First-principles data

Calculations on N on O's site in monoclinic ZrO2 (P21/c) (on the O site with 4 Zr neighbours at a mean 2.21 Å, net spin 1 μB at charge 0 and 0 μB at charge -1, in a metastable form at charge 0) with HSE06 (remark: one charge is never the lowest (negative U); such values missed their lab check) yield an emission bandwidth at 0 K for electron capture by a center of charge 0 of 0.57 eV.
Calculations on the (Mg_Ga + Li_Ga) complex in wurtzite GaN (μ_tot(q = 0) = 1 μB, μ_tot(q = -1) = 2 μB, q = -1 in a metastable atomic configuration) with HISS (remark: a lower electronic state was found; such values missed their lab check) yield a full width at half maximum of the emission band at 0 K for hole capture at charge -1 of 0.46 eV.
Calculations on a Sc_Hf center in HfO2 (Pca21, #29) (net magnetization 2 μB (q = +1), 1 μB (q = 0)) with HISS (remark: the same atoms are lower as another defect; such values missed their lab check) yield an emission bandwidth at 0 K for electron capture by a center of charge +1 of 0.55 eV.
Calculations on Cu on Ga's site in CuAu-I ordered InGaAs2 (P-4m2) (net spin 1 μB at charge -1 and 0 μB at charge -2) with DD-r²SCAN (remark: such values missed their lab check) yield a full width at half maximum of the emission band at 0 K for hole capture at charge -2 of 0.08 eV.
With DD-r²SCAN, we obtain for Co on Y's site in cubic Y2O3 (Ia-3) (on the Y site with 6 O neighbours at a mean 2.28 Å, net spin 5 μB at charge +3 and 6 μB at charge +2) (remark: the same atoms are lower as another defect; may be a broken-symmetry spin state; the spin is unsure; a lower electronic state was found; such values missed their lab check) an emission bandwidth at 0 K for electron capture by a center of charge +3 of 0.56 eV.
With HSE06, we obtain for a Zn_In center in bixbyite In2O3 (In site with 6 O ligands, mean bond length 2.19 Å, net spin moment 2 μB when the charge is +1 and 1 μB when it is 0) (remark: the same atoms are lower as another defect; such values missed their lab check) an emission bandwidth at 0 K for electron capture by a center of charge +1 of 0.46 eV.
Calculations on the (V_O + V_O) complex in corundum (Al2O3) (net magnetization 0 μB (q = +2), 1 μB (q = +1)) with HISS (remark: such values missed their lab check) yield an emission bandwidth at 0 K for electron capture by a center of charge +2 of 0.69 eV and a full width at half maximum of the emission band at 0 K for hole capture at charge +1 of 0.70 eV.
With HISS, we obtain for Mg on Si's site next to Mg on Si's site in 4H-SiC (P63mc) (on the hexagonal site of Si and the quasi-cubic site of Si, net spin 2 μB at charge 0 and 3 μB at charge -1, in a metastable form at charge 0) (remark: may be a broken-symmetry spin state; the spin is unsure; such values missed their lab check) an emission bandwidth at 0 K for electron capture by a center of charge 0 of 0.40 eV.
With HISS, we obtain for O on N's site next to interstitial H in β-Si3N4 (P63/m) (on the N site with 3 Si neighbours at a mean 1.74 Å, net spin 0 μB at charge -2 and 1 μB at charge -3, in a metastable form at charge -2) (remark: it has rearranged away from the named sites; one charge is never the lowest (negative U); the pair isn't bound at some charges; such values missed their lab check) a full width at half maximum of the emission band at 0 K for hole capture at charge -3 of 0.60 eV.
Calculations on the (N_Si + B_Si) complex in diamond cubic Si (net magnetization 0 μB (q = 0), 1 μB (q = -1)) with r2SCAN (remark: such values missed their lab check) yield a full width at half maximum of the emission band at 0 K for hole capture at charge -1 of 0.12 eV.
Calculations on a Ta_Ga center in zincblende GaAs (net magnetization 0 μB (q = +2), 1 μB (q = +1)) with HISS (remark: such values missed their lab check) yield an emission bandwidth at 0 K for electron capture by a center of charge +2 of 0.14 eV.
Calculations on a Mo_Ga center in 3C-GaP (net magnetization 2 μB (q = +1), 1 μB (q = 0)) with r2SCAN (remark: such values missed their lab check) yield an emission bandwidth at 0 K for electron capture by a center of charge +1 of 0.12 eV and a full width at half maximum of the emission band at 0 K for hole capture at charge 0 of 0.12 eV.
With HSE06, we obtain for a Hg_Ti center in tetragonal SrTiO3 (I4/mcm, #140) (μ_tot(q = +1) = 1 μB, μ_tot(q = 0) = 0 μB, q = +1 in a metastable atomic configuration) (remark: one charge is never the lowest (negative U); depends on the cell's size; may include a distortion of the host itself; such values missed their lab check) an emission bandwidth at 0 K for electron capture by a center of charge +1 of 0.47 eV.
Calculations on Be on Ga's site next to a vacancy of O in beta-Ga2O3 (C2/m) (on the Ga site with 4 O neighbours at a mean 1.84 Å and the O site with 3 Ga neighbours at a mean 1.91 Å, net spin 1 μB at charge 0 and 0 μB at charge -1, in a metastable form at charge -1) with DD-r²SCAN (remark: one charge is never the lowest (negative U); the host also self-traps holes; such values missed their lab check) yield a full width at half maximum of the emission band at 0 K for hole capture at charge -1 of 0.56 eV.
With HISS, we obtain for the (V_Ge + B_Ge) complex in α-Ge (net magnetization 1 μB (q = -2), 0 μB (q = -3)) (remark: the pair isn't bound at some charges; such values missed their lab check) a full width at half maximum of the emission band at 0 K for hole capture at charge -3 of 0.06 eV.
With HSE06, we obtain for an As_O center in B4 ZnO (μ_tot(q = +2) = 1 μB, μ_tot(q = +1) = 2 μB, q = +2 in a metastable atomic configuration) (remark: one charge is never the lowest (negative U); a lower electronic state was found; such values missed their lab check) an emission bandwidth at 0 K for electron capture by a center of charge +2 of 0.36 eV.